Simulation summary

the gas-phase dissociation MnCp(CO)(NCMe)⁺ → MnCp(NCMe) + CO⁺ (NCMe: acetonitrile) was studied in ωB97M-V//ωB97X-D3(BJ) (remark: not checked against measurements; a ground state's spin is unsure), where its dissociation energy (T = 0 K) equals 9.26 eV.
substitutionally Te-doped InAlP2 (P-4m2, 6.25% of P sites, 1.4×10²¹ cm⁻³) (chemically ordered alloy, periodic neutral impurities, r2SCAN lattice of the undoped host, spin-orbit coupling neglected) was studied in TASK on r²SCAN geometries (remark: not checked against measurements), where its n/N_D equals 1.
Within ωB97M-V//ωB97X-D3(BJ), the gas-phase dissociative ionization e⁻ + Hf(NMe2)3(OSiH3) → Hf(NMe2)3⁺ + SiH3O + 2 e⁻ (remark: not checked against measurements) is found to have a minimum energy thermochemically required for the reaction at 0 K of 11.44 eV.
Within PBEsol ΔSCF on r²SCAN+rVV10 geometries, a Cl atom (bonded to Mo; 2.4 Å above the adsorbate-free surface's top heavy atom) of intact adsorbed MoOCl4 on bare monoclinic HfO2(-111) (coverage 0.76 per nm²) (remark: its lab check passed, but had no case like this) is found to have a binding energy E_b of the chlorine 2p3/2 level with respect to the vacuum level of the surface without adsorbates (calibrated to one measured line) of 204.26 eV.
Within r²SCAN on HSE06 geometries, aluminum incorporated on the silicon sublattice next to magnesium incorporated on the silicon sublattice (Al_{Si}–Mg_{Si}) in 4H-SiC (P63mc) (4H, charge state 0, S = 3/2, hexagonal and quasi-cubic Si sites, approximately Cs symmetry) (remark: such values missed their lab check; not corrected for spin contamination; values under 150 MHz may be the supercell's) is found to have a spin-spin contribution to the zero-field splitting D of 186 MHz and a magnitude of the zero-field splitting parameter E (spin-spin contribution only) of 3 MHz.
SiH2I2(ad) → SiHI2(ad) + H(ad) on Ni/Si-terminated NiSi(111) precovered with 6.9 × 10¹⁴ Cl atoms/cm² (lateral cell area: 1.16 nm²) was studied in harmonic transition-state theory on RPBE//rev-vdW-DF2 (remark: it may split as it lands; the reactant is unbound in this method, so this means little), where its log₁₀ of the forward rate constant k_f (s⁻¹) at 200 °C equals -4.8, its log₁₀ of the forward rate constant k_f (s⁻¹) at 300 °C equals -1.8 and its log₁₀ of the forward rate constant k_f (s⁻¹) at 400 °C equals 0.4.
Calcium incorporated on the aluminum sublattice next to calcium incorporated on the aluminum sublattice (Ca_{Al}–Ca_{Al}) in 2H-AlN (charge +1, spin 3/2, about C1 symmetry, nucleus: Ca with 5 N at 2.17 to 2.89 Å, part of the defect, 2.22 Å from the atom with the most spin) was studied in r²SCAN on HSE06 geometries (remark: the ground state is unsure; the isotropic part lacks core polarization), where its isotropic hyperfine coupling constant a_iso of ⁴³Ca equals -6.12 MHz and its anisotropic ⁴³Ca hyperfine constant b (A∥ = a + 2b) equals -2.29 MHz.
Within PBEsol on HSE06 geometries, cobalt incorporated on the gallium sublattice (Co_{Ga}) in InGaZnO4 (P2/m) (Ga and Zn ordered in rows, charge -1, spin 3/2, about Cs symmetry, nucleus: In with 6 O at 2.15 to 2.22 Å, 3.6 Å from the atom with the most spin, mean of 2 alike) (remark: rough, as it's sensitive to the k-mesh; the isotropic part lacks core polarization) is found to have an isotropic hyperfine coupling constant a_iso for ¹¹⁵In of 6.24 MHz and an anisotropic ¹¹⁵In hyperfine interaction constant b (A∥ = a + 2b) of 0.59 MHz.
Within a mean-field microkinetic model on rev-vdW-DF2 (worse than guessing on published processes), thermal ALD of Ir on Ir(211) from Ir(C2H4)2(acac), then O3, then H2 (doses: 10 Pa for 2 s then 100 Pa for 10 s then 100 Pa for 10 s, with 5 s purges, acac: acetylacetonate) (remark: this model missed its lab check; every site acts as a step edge in the model; the model has no sink for the precursor's carbon, so any that stays limits growth; the precursor may go on decomposing, so the real window may end far lower; the film may be impure) is found to have a lower limit of the ALD temperature window (scanned from 50 to 400 °C) of 150 °C.
A Cl atom (bonded to 3 F, and to N of the surface) of intact adsorbed ClF3 on NH2- and H-passivated Si(100)-2×1 (one of each per dimer, NH2 lining one side of the row and H the other) (θ = 0.85 nm⁻²) was studied in PBEsol ΔSCF on r²SCAN+rVV10 geometries (remark: not checked against measurements; at best metastable, as a reacted form is lower; less sure, as electrons probably drifted into a level that the hole pulls down), where its Cl 2p3/2 binding energy shift relative to Cl bonded to 3 F in gas-phase ClF3 equals -5.88 eV.
Carbon incorporated on the aluminum sublattice next to chlorine incorporated on the oxygen sublattice (C_{Al}–Cl_{O}) in α-Al2O3 (R-3c) (charge +1, spin 1/2, about C1 symmetry, nucleus: O with 1 C at 1.40 Å and 3 Al at 1.95 to 2.18 Å, 1.4 Å from the atom with the most spin) was studied in PBEsol on HSE06 geometries, where its ¹⁷O hyperfine coupling (A_xx + A_yy + A_zz)/3 equals -20.3 MHz, its anisotropic ¹⁷O hyperfine coupling constant b (A∥ = a + 2b) equals -9.63 MHz, its electric quadrupole interaction constant eQV_zz/h of O-17 equals -8.68 MHz and its integrated spin magnetization in the atom's Voronoi volume equals 0.053 electrons.
Within DFT (PBEsol), Si_1 on Mg(0001) (remark: the same calculation in r2SCAN+rVV10 missed its lab check on barriers) is found to have an adatom migration barrier for hopping in the most favourable direction of 0.154 eV and a barrier for replacement of a surface-layer atom by the adatom (exchange process) of 0.231 eV.
An aluminum vacancy defect (Vac_{Al}) in rhombohedral LaAlO3 (net magnetization 1 μB (q = -2), 0 μB (q = -3)) was studied in HISS (remark: one charge is never the lowest (negative U); this method missed its lab check), where its (-2/-3) defect level above the top of the valence band equals 1.30 eV and its (-2/-3) defect level below the bottom of the conduction band equals 4.86 eV.
Within r²SCAN on r²SCAN+rVV10 geometries, an N atom (in C8H19N2Si; bonded to C and Si, and to Si of the surface; N-C 1.53 Å, N-Si 1.84 Å, N-surface Si 1.77 Å) of reacted SiH2(NHtBu)2 (split into C8H19N2Si (on N and Si), H (on Si) and 2 × H (on N)) on adsorbate-free β-Si3N4(0001) (θ = 0.67 nm⁻²) (remark: the surface is metastable, as it has a lower form; other products may be lower) is found to have an initial-state Bader charge of N (no core hole) of -1.84 e, a final-state Bader charge of N, including the core-hole charge of -1.49 e and a Bader electrons gained by the adsorbate upon core-hole creation (overestimates the charge transfer) of 0.28.
Within harmonic transition-state theory on r²SCAN+rVV10//rev-vdW-DF2, the reaction Ru(C6H6)(chd)* + O* → Ru(chd)* + cyclo[CH(O)CHCHCHCHCH]* on Ru(10-11) (chd: 1,3-cyclohexadiene) (remark: the same calculation in rev-vdW-DF2 missed its lab check on barriers; an adsorbate's ring lies on the surface, and has nearly left its metal; only an estimate, as no saddle converged) is found to have a log10 of the backward rate constant in site⁻¹ s⁻¹ at 300 °C and unit coverages of -15.6.
the gas-phase protonolysis SiH2(N(CH3)2)(NH2) + NH3 → SiH(N(CH3)2)(NH2)2 + H2 was studied in CCSD(T)//ωB97X-D3(BJ) (remark: the same calculation in ωB97M-V missed its lab check on activation energies), where its ΔH‡(298 K) relative to separated reactants on the singlet surface equals 137.9 kJ/mol.